Within RS-DDH, chlorine incorporated on the bromine sublattice (2-fold site) in TlPbBr₃ (thallium lead bromide) (space group Cmcm, orthorhombic) (1 in 18) is found to have a theoretical largest Eg near the Fermi energy of 3.911 eV and a theoretical ε(lowest unoccupied) − ε(highest occupied) of 3.911 eV. Within DFT-LDA, the Ti-Ni-Ga compound TiNi₂Ga (space group P4/mmm, tetragonal) is found to have an electronic density of states near the Fermi level (within about 0.2 eV) of 0.810 states/eV per atom and a mean Fermi velocity ⟨vF⟩ of 2.641 10⁵ m/s. Within r2SCAN-L, the (11-20) surface plane of LiCaGaF₆ (lithium calcium gallium fluoride) (space group P312, trigonal) (7.6 Å film) is found to have an electron affinity of 2.81 eV. Within HSE06 hybrid DFT, TaWAs₂ (tantalum tungsten arsenide) (space group Amm2, orthorhombic) is found to have an electronic density of states near the Fermi level (within about 0.4 eV) of 0.444 states/eV per atom.